DFT results

SrZrGe2O7 (C2), Sb substituting for Ge, 1 in 6; LC-ωPBE; calculated HOMO-LUMO energy gap ΔEHL 7.052 eV; net spin magnetisation per cell 1 Bohr magnetons; maximum spin magnetic moment on a single atom 0.181 Bohr magnetons